Calculated properties

G0W0 from r2SCAN, before the exciton run on cubic perovskite rubidium magnesium hydride finished: calculated Eg (G0W0, no excitonic correction) = 4.80 eV
G0W0 from r2SCAN, before the exciton run on barium yttrium silver oxide Ba2YAgO5 (P4/mmm, No. 123) finished: calculated Eg (G0W0, no excitonic correction) = 2.96 eV
G0W0 from r2SCAN, before the exciton run on sodium magnesium tin sulfide Na2MgSnS4 (P2/m, No. 10) finished: calculated Eg (G0W0, no excitonic correction) = 2.24 eV
G0W0 from r2SCAN, before the exciton run on Na2HgSiS4 (I-4, No. 82) finished: calculated Eg (G0W0, no excitonic correction) = 3.82 eV
G0W0 from r2SCAN, before the exciton run on cubic lanthanum oxyfluoride (F-43m, No. 216) finished: calculated Eg (G0W0, no excitonic correction) = 7.58 eV
G0W0 from r2SCAN, before the exciton run on aluminium phosphate (C222_1, No. 20) finished: calculated Eg (G0W0, no excitonic correction) = 9.58 eV
G0W0 from r2SCAN, before the exciton run on LiBeB4N5 (Cmcm, No. 63) finished: calculated Eg (G0W0, no excitonic correction) = 6.09 eV
G0W0 from r2SCAN, before the exciton run on CsMoAsO6 (Ima2) finished: calculated Eg (G0W0, no excitonic correction) = 3.80 eV